Within PET-OMAD-S (machine-learned potential), a neutral aluminum vacancy (V_Al) (next to 8 Al and 5 Cu) in monoclinic AgCu₂Al₅ (Cm) (relative to the pure elements, supercell of 24 atoms) is found to have a ΔE_f of 0.99 eV.
The neutral oxygen interstitial (Oᵢ) in orthorhombic PbSn₃Se₄ (Cmmm) (relative to the pure elements, supercell of 32 atoms) was studied in LAK (remark: doubtful: it includes the strain energy of another functional's geometry), where its ΔE_f equals -1.24 eV.
Within r²SCAN, a neutral thallium-on-bismuth antisite defect (Tl_Bi) in monoclinic ScTl₂BiSe₄ (P2/m) (relative to the pure elements, supercell of 32 atoms) is found to have a ΔE_f of 0.82 eV.
The neutral oxygen interstitial (Oᵢ) in tetragonal ordered Cs₀.₇₅Rb₀.₂₅Br (I4/mmm) (relative to the pure elements, supercell of 32 atoms) was studied in SevenNet-0+D3(BJ) (machine-learned potential), where its ΔE_f equals 0.74 eV.
Within LDA, a neutral chlorine vacancy (V_Cl) (5-fold site) in tetragonal CsAgCl₃ (I4/mmm) (relative to the pure elements, supercell of 40 atoms) (remark: doubtful: it includes the strain energy of another functional's geometry) is found to have a ΔE_f of 1.21 eV.
A neutral sulfur vacancy (V_S) in a sheet of Hf₂TiS₆ (relative to the pure elements, supercell of 36 atoms) was studied in SevenNet-l3i5 (machine-learned potential), where its ΔE_f equals 1.67 eV.
Within PET-OMat-S (machine-learned potential), a neutral rhodium-on-vanadium antisite defect (Rh_V) in tetragonal V₂Rh₉Al (P4/mmm) (relative to the pure elements, supercell of 48 atoms) is found to have a ΔE_f of 1.81 eV.
A neutral K-on-Sr antisite (site 2 of 2) in KSr2InBr6 (R3) (30-atom cell, from the pure elements) was studied in PBEsol, where its ΔE_f equals 2.55 eV.
A neutral Au vacancy in AuZn (P213) (32-atom cell, Zn-rich) was studied in PBEsol, where its ΔE_f equals 0.59 eV.
A neutral cesium vacancy (V_Cs) in orthorhombic Cs₂Pt₃Te₄ (Fmmm) (relative to the pure elements, supercell of 36 atoms) was studied in PBEsol, where its ΔE_f equals 2.16 eV.
A neutral scandium vacancy (V_Sc) (site 3 of 3) in rhombohedral scandium sesquisulfide (R3̄) (S-rich limit, 30-atom supercell) was studied in MACE-MPA-0 (machine-learned potential), where its ΔE_f equals 2.89 eV.
A neutral Nb vacancy in Hf3TiNbN5 (R3m) (40-atom cell, from the pure elements) was studied in r²SCAN (remark: doubtful), where its ΔE_f equals 0.77 eV.
Within PET-OMat-S (machine-learned potential), a neutral platinum vacancy (V_Pt) (site 4 of 4) in tetragonal Ca₂MgPt₇P₃ (I4̄m2) (relative to the pure elements, supercell of 26 atoms) is found to have a ΔE_f of 1.49 eV.
A neutral bromine vacancy (V_Br) (site 2 of 3) in triclinic Li₂TlMnBr₆ (P1̄) (relative to the pure elements, supercell of 30 atoms) was studied in WC (remark: doubtful: it includes the strain energy of another functional's geometry), where its ΔE_f equals 1.20 eV.
A neutral indium-on-magnesium antisite defect (In_Mg) (next to 1 Ga, 8 In and 3 Mg) in triclinic ordered Mg₂In₂.₅Ga₀.₅ (P1̄) (relative to the pure elements, supercell of 30 atoms) was studied in r²SCAN, where its ΔE_f equals 0.33 eV.
The neutral carbon interstitial (Cᵢ) in hexagonal YNiP (P6₃/mmc) (relative to the pure elements, supercell of 36 atoms) was studied in r²SCAN, where its ΔE_f equals 1.75 eV.
Within HSE06+D3(BJ), the neutral oxygen interstitial (Oᵢ) in monoclinic ordered InTe₀.₃₇₅Se₀.₅S₀.₁₂₅ (Pm) (relative to the pure elements, supercell of 32 atoms) (remark: doubtful: it includes the strain energy of another functional's geometry) is found to have a ΔE_f of -1.71 eV.
A neutral hafnium vacancy (V_Hf) in rhombohedral SrHfZr₂N₄ (R3m) (relative to the pure elements, supercell of 32 atoms) was studied in PBEsol, where its ΔE_f equals 5.58 eV.
Within HSE06, a neutral molybdenum-on-vanadium antisite defect (Mo_V) in cubic V₆MoAl (Pm3̄) (relative to the pure elements, supercell of 32 atoms) (remark: doubtful: it includes the strain energy of another functional's geometry) is found to have a ΔE_f of -0.14 eV.
A neutral silicon vacancy (V_Si) (site 4 of 6) in monoclinic ordered Sn₀.₃Ge₀.₁Si₀.₆ (Cm) (relative to the pure elements, supercell of 30 atoms) was studied in SCAN+rVV10 (remark: doubtful: it includes the strain energy of another functional's geometry), where its ΔE_f equals 1.66 eV.
Within r2SCAN+rVV10, the neutral fluorine interstitial (Fᵢ) in trigonal BaOsFeO₆ (P312) (relative to the pure elements, supercell of 27 atoms) (remark: doubtful: it includes the strain energy of another functional's geometry) is found to have a ΔE_f of -1.97 eV.
A neutral Zn vacancy (site 3 of 5) in Mg3Zn5S8 (P3m1) (48-atom cell, from the pure elements) was studied in PBEsol, where its ΔE_f equals 4.39 eV.
Within HSE06, a neutral platinum vacancy (V_Pt) in orthorhombic Y₂PtSi (Amm2) (relative to the pure elements, supercell of 24 atoms) (remark: doubtful: it includes the strain energy of another functional's geometry) is found to have a ΔE_f of 2.84 eV.
A neutral P-on-Ga antisite in Ga2Al3P3Sb2 (Imm2) (30-atom cell, from the pure elements) was studied in MACE-MPA-0 (machine-learned potential), where its ΔE_f equals 2.04 eV.